With r²SCAN, we obtain for AgCuIn2S4 in I-42m (+3.38% shear strain between [001] and [110]) a median energy of the optical transitions of 4.536 eV, an energy relative to the unstrained cell of 2.370 meV/atom and a shear stress of 0.986 GPa.

Calculations on SnTe in P63/mmc (started as wurtzite) with DFT-LDA yield a median energy of the optical transitions of 1.497 eV.

With vdW-DF2, we obtain for AuS2TaO7 in Cmcm a median energy of the optical transitions of 6.821 eV.

With GGA-PBEsol, we obtain for orthorhombic ZnSiN2 in Pna21 (+5.4% shear strain between [100] and [010]) a median energy of the optical transitions of 8.484 eV, an energy relative to the unstrained cell of 11.64 meV/atom and a shear stress of 6.716 GPa.

Calculations on Al5P2As3 in I-4m2 (at 1 GPa) with HLE17 yield a median energy of the optical transitions of 5.361 eV.

With EV93, we obtain for TlAlW2O8 in P-3m1, No. 164 a median energy of the optical transitions of 7.985 eV.

Calculations on Ca5B3O9F in Cm, No. 8 (shear strain of +4.5% between the [100] and [010] directions) with r²SCAN yield a median energy of the optical transitions of 11.08 eV, an energy relative to the unstrained cell of 4.145 meV/atom and a shear stress of 2.300 GPa.

With TASK, we obtain for Mg2La3YO8 in Amm2, No. 38 a median energy of the optical transitions of 9.801 eV.